formula	case	functional	remark	result
SiCl(CH3)2/Cu(111)	-	rev-vdW-DF2	this method missed its lab check	formation energy (against CH4(g), SiH4(g), HCl(g) and H2(g)) -1.08 eV
PF2/Rh(211)	-	r2SCAN+rVV10//rev-vdW-DF2	the same calculation in rev-vdW-DF2 missed its lab check; the slab's lower magnetic state isn't used	formation energy (against HF(g), PH3(g) and H2(g)) -3.26 eV
Cl_O in amorphous In-Ga-Zn-O (In:Ga:Zn = 3:1:1)	mean over sites, Fermi level at the conduction band minimum, against ½Cl2 and ½O2	HSE06 hybrid DFT	a learned potential made the glass; not checked against measurements; some sites trap no further electrons	formation energy (charge +1) 1.44 eV
interstitial H2O (molecular or as 2 OH) in amorphous InGaZnO4 quenched at 3 K/ps	at a site beside a void where it rests at charge 0 as two hydroxyls, with O bonded to Zn at 1.94 Å, Zn at 2.10 Å, In at 2.24 Å, and O bonded to Zn at 2.13 Å, In at 2.23 Å, In at 2.26 Å, Fermi level at the conduction band minimum, against water vapour	HISS	a learned potential made the glass; not checked against measurements, and a related check on crystals missed; without dispersion; one site in one model	formation energy (charge 0) -0.99 eV
Ga on Hf's site near the interface of amorphous HfO2 on amorphous InGaZn4O7	3.8 Å into the amorphous HfO2 from interface 1, at a site bonded to 7 O, Fermi level at the VBM of amorphous InGaZn4O7, against α-Ga and hcp Hf	r2SCAN meta-GGA	one site in one model; includes a wider rearrangement of the stack; its depth differs with its charge; not checked against measurements	formation energy (charge +1) 6.49 eV; formation energy (charge -1) 7.79 eV
O-site F in amorphous In-Ga mixed oxide ([In]:[Ga] = 1:2)	at an O site originally bonded to Ga at 1.90 Å, Ga at 1.90 Å, Ga at 1.97 Å, In at 2.54 Å, Fermi level at the conduction band minimum, against ½F2 and ½O2	r2SCAN meta-GGA	a learned potential made the glass; not checked against measurements; one site in one model	formation energy (charge +1) -0.19 eV
CCHCC adsorbed on Ru(0001)	-	r2SCAN+rVV10//rev-vdW-DF2	the same calculation in rev-vdW-DF2 missed its lab check	formation energy (against CH4(g) and H2(g)) 5.26 eV
Ni(dmap) adsorbed on Ni/Si-terminated NiSi(111)	dmap: 1-dimethylamino-2-propoxide	optB88-vdW//rev-vdW-DF2	the same calculation in rev-vdW-DF2 missed its lab check	formation energy (against Ni(s), CH4(g), H2O(g), NH3(g) and H2(g)) 1.40 eV
Cl on O's site in amorphous In-Ga-Zn oxide (In:Ga:Zn = 1:1:4)	mean over sites, Fermi level at the conduction band minimum, against ½Cl2 and ½O2	HSE06 hybrid DFT	a learned potential made the glass; not checked against measurements; some of its traps are shallow in r2SCAN, and may ionise in a larger cell	formation energy (charge -1) 2.81 eV
interstitial O near the interface of SiO2 on Si3N4	3.2 Å into the amorphous Si3N4 from interface 1, bonded to 2 Si at charge 0, bonded to 2 Si at charge -2, Fermi level at the VBM of amorphous Si3N4, against O2 molecules	HSE06 hybrid DFT	one site in one model; probably a metastable form; not checked against measurements	formation energy (charge -1) 0.97 eV
surface-bound cyclo[CH2CH2CH2CH2CH] on Si-terminated TiSi2(111) in the C54 structure	-	RPBE//rev-vdW-DF2	the same calculation in rev-vdW-DF2 missed its lab check	formation energy (against CH4(g) and H2(g)) 4.83 eV
PH2 adsorbed on RhAl(110) exposing both Al and Rh atoms	-	optB88-vdW//rev-vdW-DF2	the same calculation in rev-vdW-DF2 missed its lab check	formation energy (against PH3(g) and H2(g)) -1.59 eV